Computed values

Ca5Cu2Ag (space group I4/mcm) | r²SCAN | plasma frequency: 3.17 eV | rms Fermi velocity: 4.36 ×10⁵ m/s | resistivity times mean free path: 22.7 ×10⁻¹⁶ Ω m² | lowest plasma frequency: 2.99 eV | highest plasma frequency: 3.26 eV | resistivity times mean free path along best axis: 21.4 ×10⁻¹⁶ Ω m²
MgCr$_{2}$B$_{6}$ (space group Immm, orthorhombic) | r²SCAN | plasma frequency: 3.02 eV | rms Fermi velocity: 2.94 ×10⁵ m/s | resistivity times mean free path: 17.4 ×10⁻¹⁶ Ω m² | lowest plasma frequency: 2.53 eV | highest plasma frequency: 3.40 eV | resistivity times mean free path along best axis: 14.1 ×10⁻¹⁶ Ω m²
Nb$_{2}$Ni$_{3}$Ge (space group P6$_{3}$/mmc, hexagonal) | r²SCAN | plasma frequency: 3.11 eV | rms Fermi velocity: 3.13 ×10⁵ m/s | resistivity times mean free path: 16.9 ×10⁻¹⁶ Ω m² | lowest plasma frequency: 2.80 eV | highest plasma frequency: 3.66 eV | resistivity times mean free path along best axis: 13.0 ×10⁻¹⁶ Ω m²
Cs$_{2}$RbP$_{2}$ (space group C2/c, monoclinic) | r²SCAN+rVV10 | plasma frequency: 0.22 eV | rms Fermi velocity: 0.91 ×10⁵ m/s | resistivity times mean free path: 952 ×10⁻¹⁶ Ω m² | lowest plasma frequency: 0.14 eV | highest plasma frequency: 0.27 eV | resistivity times mean free path along best axis: 685 ×10⁻¹⁶ Ω m²
La6In2Sb (space group P-62m) | r²SCAN | plasma frequency: 1.65 eV | rms Fermi velocity: 2.11 ×10⁵ m/s | resistivity times mean free path: 41.1 ×10⁻¹⁶ Ω m² | lowest plasma frequency: 1.14 eV | highest plasma frequency: 2.36 eV | resistivity times mean free path along best axis: 20.6 ×10⁻¹⁶ Ω m²
V$_{5}$W$_{2}$Cr$_{2}$ (space group P$\bar{1}$, triclinic) | r²SCAN | plasma frequency: 4.07 eV | rms Fermi velocity: 3.12 ×10⁵ m/s | resistivity times mean free path: 10.3 ×10⁻¹⁶ Ω m² | lowest plasma frequency: 3.28 eV | highest plasma frequency: 4.56 eV | resistivity times mean free path along best axis: 8.77 ×10⁻¹⁶ Ω m²
DyRuAsO (space group P4/nmm, tetragonal) | r²SCAN | plasma frequency: 2.83 eV | rms Fermi velocity: 4.63 ×10⁵ m/s | resistivity times mean free path: 29.4 ×10⁻¹⁶ Ω m² | lowest plasma frequency: 0.42 eV | highest plasma frequency: 3.46 eV | resistivity times mean free path along best axis: 19.8 ×10⁻¹⁶ Ω m²
Y$_{2}$PdGe$_{3}$ (space group Fmmm, orthorhombic) | r²SCAN | plasma frequency: 3.23 eV | rms Fermi velocity: 4.31 ×10⁵ m/s | resistivity times mean free path: 21.6 ×10⁻¹⁶ Ω m² | lowest plasma frequency: 2.82 eV | highest plasma frequency: 3.57 eV | resistivity times mean free path along best axis: 18.1 ×10⁻¹⁶ Ω m²
La$_{2}$Pt$_{2}$Ag (space group P4/mbm, tetragonal) | r²SCAN | plasma frequency: 3.20 eV | rms Fermi velocity: 3.61 ×10⁵ m/s | resistivity times mean free path: 19.6 ×10⁻¹⁶ Ω m² | lowest plasma frequency: 3.05 eV | highest plasma frequency: 3.48 eV | resistivity times mean free path along best axis: 15.5 ×10⁻¹⁶ Ω m²
TaRhPt$_{3}$ (space group C2/c, monoclinic) | r²SCAN | plasma frequency: 3.27 eV | rms Fermi velocity: 2.47 ×10⁵ m/s | resistivity times mean free path: 13.1 ×10⁻¹⁶ Ω m² | lowest plasma frequency: 2.74 eV | highest plasma frequency: 3.70 eV | resistivity times mean free path along best axis: 10.7 ×10⁻¹⁶ Ω m²
Ti4NbIr3 (space group Pmmm) | r²SCAN | plasma frequency: 3.76 eV | rms Fermi velocity: 3.76 ×10⁵ m/s | resistivity times mean free path: 14.0 ×10⁻¹⁶ Ω m² | lowest plasma frequency: 2.70 eV | highest plasma frequency: 5.05 eV | resistivity times mean free path along best axis: 7.66 ×10⁻¹⁶ Ω m²
MgHf$_{3}$Ru$_{4}$ (space group P4/mmm, tetragonal) | r²SCAN | plasma frequency: 5.17 eV | rms Fermi velocity: 6.46 ×10⁵ m/s | resistivity times mean free path: 12.5 ×10⁻¹⁶ Ω m² | lowest plasma frequency: 5.07 eV | highest plasma frequency: 5.35 eV | resistivity times mean free path along best axis: 11.0 ×10⁻¹⁶ Ω m²
Y$_{3}$Ag$_{4}$Si$_{4}$ (space group Immm, orthorhombic) | r²SCAN | plasma frequency: 3.37 eV | rms Fermi velocity: 4.73 ×10⁵ m/s | resistivity times mean free path: 22.4 ×10⁻¹⁶ Ω m² | lowest plasma frequency: 2.32 eV | highest plasma frequency: 3.91 eV | resistivity times mean free path along best axis: 16.5 ×10⁻¹⁶ Ω m²
Sc$_{2}$FeNiC (space group P4/mmm, tetragonal) | r²SCAN | plasma frequency: 3.37 eV | rms Fermi velocity: 3.10 ×10⁵ m/s | resistivity times mean free path: 14.5 ×10⁻¹⁶ Ω m² | lowest plasma frequency: 2.63 eV | highest plasma frequency: 4.49 eV | resistivity times mean free path along best axis: 8.82 ×10⁻¹⁶ Ω m²
TbRu₂Ge₂ (space group No. 139) | r²SCAN | plasma frequency: 4.44 eV | rms Fermi velocity: 5.65 ×10⁵ m/s | resistivity times mean free path: 14.9 ×10⁻¹⁶ Ω m² | lowest plasma frequency: 3.81 eV | highest plasma frequency: 5.49 eV | resistivity times mean free path along best axis: 10.3 ×10⁻¹⁶ Ω m²
PbPa$_{2}$F$_{11}$ (space group Ibam, orthorhombic) | r²SCAN | plasma frequency: 0.14 eV | rms Fermi velocity: 0.17 ×10⁵ m/s | resistivity times mean free path: 432 ×10⁻¹⁶ Ω m² | lowest plasma frequency: 0.06 eV | highest plasma frequency: 0.19 eV | resistivity times mean free path along best axis: 258 ×10⁻¹⁶ Ω m²